When VWZr2C4 [R-3m] is calculated with N12, the DOS within ~0.2 eV of EF is 0.378 states/eV per atom.

We ran HSE06+D3 on Hf2S5SeSn [P3m1] ((0001) in-plane biaxial strain of +3%) and found that its strain perpendicular to the (0001) plane is -1.520 %.

We ran r2SCAN+rVV10 on Hf2Se6Sn [C2/m] and found that its formation enthalpy is -1.15 eV/atom.

When Ag2SmZn [C2/c] is calculated with GGA-PBEsol, the DOS within ~0.2 eV of EF is 2.881 states/eV per atom, the near-EF spin polarization is 84.52 % and the maximum spin magnetic moment on a single atom is 5.462 Bohr magnetons.